Calculated properties

Compound & Case & Theory & Remark & Result \\
\hline
amorphous In-Zn-O with In:Zn = 1:2 & O atom (bonded to 1 In and 3 Zn; 2.54 Å from the defect) at interstitial H (charge -1; as a hydroxyl; nearest metals Zn at 2.4 Å, In at 2.5 Å, Zn at 2.6 Å, In at 2.7 Å and Zn at 2.7 Å) & r2SCAN & such values missed their lab check; a learned potential made the glass; it may ionize in a larger cell; metals trap two of the electrons, and in HSE06 such forms are almost never as stable as charge +1 & oxygen-17 quadrupolar coupling C_Q 2.22 MHz; asymmetry parameter η of the electric field gradient tensor 0.26 \\
amorphous InGaZnO4 & O atom (bonded to 1 In, 1 Ga and 1 Zn; 3.33 Å from the defect) at an O vacancy with one H 2.7 Å away (charge -1; as H on metal; the missing O was bonded to 1 In and 2 Zn; the metals nearest to the vacant site are Zn at 1.2 Å, Zn at 1.8 Å, In at 2.3 Å, Ga at 2.9 Å and Ga at 2.9 Å) & r2SCAN & such values missed their lab check; a learned potential made the glass; metals trap two of the electrons, and in HSE06 such forms are almost never as stable as charge +1 & oxygen-17 quadrupolar coupling C_Q 4.73 MHz; asymmetry parameter η of the electric field gradient tensor 0.57 \\
amorphous In-Ga-O with In:Ga = 1:1 & O atom (bonded to 1 In and 2 Ga; 3.89 Å from the defect) at interstitial H (charge -1; as H on metal; nearest metals In at 1.8 Å, In at 2.2 Å, In at 2.5 Å, Ga at 3.0 Å and Ga at 3.2 Å) & r2SCAN & such values missed their lab check; a learned potential made the glass; usually not the lowest form at this charge & oxygen-17 quadrupolar coupling C_Q 5.90 MHz; asymmetry parameter η of the electric field gradient tensor 0.41 \\
amorphous indium gallium zinc oxide with an atomic ratio of In:Ga:Zn = 1:1:4 & O atom (bonded to 2 Ga and 1 Zn at 1.84 to 2.00 Å), defect-free, quenched sample 5 & r²SCAN with semicore states & such values missed their lab check; a learned potential made the glass & oxygen-17 quadrupolar coupling C_Q 4.42 MHz \\
amorphous In-Ga-O with In:Ga = 1:5 & O atom (neighbours Ga at 1.87 Å (which has 4 O), Ga at 1.91 Å (3 O), In at 2.20 Å (6 O); 1.95 Å from the defect) at an O vacancy holding one H (charge -1; as H on metal; the missing O was bonded to 3 Ga; nearest metals Ga at 1.6 Å, Ga at 1.8 Å, Ga at 2.5 Å, Ga at 3.4 Å and Ga at 3.6 Å) & r2SCAN & such values missed their lab check; a learned potential made the glass; metals trap two of the electrons, and in HSE06 such forms are almost never as stable as charge +1 & oxygen-17 quadrupolar coupling C_Q 4.97 MHz; asymmetry parameter η of the electric field gradient tensor 0.31 \\
amorphous indium gallium zinc oxide with an atomic ratio of In:Ga:Zn = 3:2:1 & O atom (bonded to 2 In and 2 Ga; 3.11 Å from the defect) at an O vacancy (charge +2; the missing O was bonded to 1 In, 2 Ga and 1 Zn; nearest metals Zn at 2.4 Å, Ga at 2.5 Å, In at 2.8 Å, Ga at 2.9 Å and Ga at 3.5 Å) & r2SCAN & such values missed their lab check; a learned potential made the glass & oxygen-17 quadrupolar coupling C_Q 3.13 MHz; asymmetry parameter η of the electric field gradient tensor 0.70 \\
amorphous In-Ga-O with In:Ga = 1:2 & O atom (bonded to 1 In and 2 Ga; 3.68 Å from the defect) at interstitial H (charge -1; as H on metal; nearest metals Ga at 1.8 Å, In at 2.0 Å, In at 2.7 Å, Ga at 3.2 Å and In at 3.4 Å) & HSE06 on r²SCAN geometries & such values missed their lab check; a learned potential made the glass; usually not the lowest form at this charge & oxygen-17 quadrupolar coupling C_Q 5.83 MHz \\
amorphous indium gallium zinc oxide with an atomic ratio of In:Ga:Zn = 4:2:3 & O atom (bonded to 2 In, 1 Ga and 1 Zn; to 2 In and 1 Ga without the defect; 2.72 Å from the defect) at an O vacancy holding one H (charge -1; as H on metal; the missing O was bonded to 1 In, 1 Ga and 2 Zn; nearest metals Zn at 1.6 Å, Ga at 1.7 Å, Zn at 2.0 Å, In at 2.6 Å and Zn at 3.2 Å) & LAK on r²SCAN geometries & such values missed their lab check; a learned potential made the glass; it may ionize in a larger cell; metals trap two of the electrons, and in HSE06 such forms are almost never as stable as charge +1 & oxygen-17 quadrupolar coupling C_Q -3.73 MHz \\
amorphous indium gallium zinc oxide with an atomic ratio of In:Ga:Zn = 10:1:1 & O atom (bonded to 4 In at 2.16 to 2.58 Å), defect-free, quenched sample 6 & LAK on r²SCAN geometries & such values missed their lab check; a learned potential made the glass & oxygen-17 quadrupolar coupling C_Q 3.03 MHz \\
amorphous In-Ga-O with In:Ga = 3:1 & O atom (bonded to 4 In at 2.09 to 2.25 Å) (the lower in coupling of 2 such), defect-free, quenched sample 8 & LAK on r²SCAN geometries & such values missed their lab check; a learned potential made the glass & oxygen-17 quadrupolar coupling C_Q -1.57 MHz \\
amorphous indium gallium zinc oxide with an atomic ratio of In:Ga:Zn = 3:1:1 & O atom (bonded to 3 In at 2.04 to 2.10 Å), defect-free, quenched sample 6 & LAK on r²SCAN geometries & such values missed their lab check; a learned potential made the glass & oxygen-17 quadrupolar coupling C_Q 5.05 MHz \\
In₂O₃ (amorphous) & O atom (bonded to 4 In at 2.11 to 2.23 Å), defect-free, quenched sample 6 & r²SCAN with semicore states & such values missed their lab check; a learned potential made the glass & oxygen-17 quadrupolar coupling C_Q 2.25 MHz \\
amorphous In-Ga-Zn oxide (In:Ga:Zn = 2:3:1) & O atom (bonded to 2 In and 2 Ga; to 1 In, 1 Ga and 1 Zn without the defect; 2.94 Å from the defect) at an O vacancy with one H 3.4 Å away (charge -1; as H on metal; the missing O was bonded to 2 In, 1 Ga and 1 Zn; the metals nearest to the vacant site are In at 1.5 Å, In at 1.8 Å, In at 2.6 Å, In at 2.8 Å and Ga at 3.4 Å) & r2SCAN & such values missed their lab check; a learned potential made the glass; metals trap two of the electrons, and in HSE06 such forms are almost never as stable as charge +1 & oxygen-17 quadrupolar coupling C_Q 3.66 MHz; asymmetry parameter η of the electric field gradient tensor 0.27 \\
amorphous In-Zn-O with In:Zn = 2:1 & O atom (bonded to 2 In and 2 Zn; 3.45 Å from the defect) at an O vacancy (charge +2; the missing O was bonded to 3 In and 1 Zn; nearest metals In at 2.3 Å, Zn at 2.4 Å, In at 2.7 Å, In at 2.8 Å and In at 3.0 Å) & LAK on r²SCAN geometries & such values missed their lab check; a learned potential made the glass; includes a lasting rearrangement of the glass & oxygen-17 quadrupolar coupling C_Q -2.51 MHz \\
amorphous indium gallium zinc oxide with an atomic ratio of In:Ga:Zn = 1:4:1 & O atom (bonded to 2 In and 1 Ga; 3.85 Å from the defect) at an O vacancy (charge +2; the missing O was bonded to 2 Ga and 1 Zn; nearest metals Zn at 2.0 Å, Ga at 2.4 Å, Ga at 3.0 Å, Zn at 3.5 Å and In at 3.6 Å) & LAK on r²SCAN geometries & such values missed their lab check; a learned potential made the glass & oxygen-17 quadrupolar coupling C_Q 5.19 MHz \\
amorphous indium gallium zinc oxide with an atomic ratio of In:Ga:Zn = 5:1:3 & O atom (bonded to 2 In and 2 Zn; 3.37 Å from the defect) at an O vacancy holding one H (charge -1; as H on metal; the missing O was bonded to 1 In, 1 Ga and 1 Zn; nearest metals Zn at 1.5 Å, In at 2.1 Å, Ga at 2.5 Å, Zn at 3.3 Å and Zn at 3.4 Å) & r2SCAN & such values missed their lab check; a learned potential made the glass; it may ionize in a larger cell; metals trap two of the electrons, and in HSE06 such forms are almost never as stable as charge +1; the sign means little, as η is near 1 & oxygen-17 quadrupolar coupling C_Q -1.74 MHz; asymmetry parameter η of the electric field gradient tensor 0.91 \\